compound & space group & case & theory & remark & result \\
\hline
Cr-Pd-Au compound CrPd2Au6 & No. 12 & - & DFT (r2SCAN) & not the ground state & unit cell dimension a 12.15 Å; b lattice parameter 4.030 Å; cell length c 6.448 Å; ρ 16.02 g cm⁻³; ⟨dNN⟩ 2.820 Å; lattice angle β of the conventional cell 108.2 ° \\
europium chromium oxide (EuCrO3) & - & (001) film, about 8 Å thick & DFT (PBEsol) & not the ground state & WF 4.27 eV \\